Simulation summary

RPBE predicts that O diffusion along the Σ11 symmetric tilt grain boundary of fcc Rh with boundary plane (113) and tilt axis [1-10] (remark: the same calculation in r2SCAN missed its lab check) has a migration barrier of the interstitial O (along [1-10]) of 0.57 eV and a migration barrier of the interstitial O (along [33-2]) of 1.26 eV.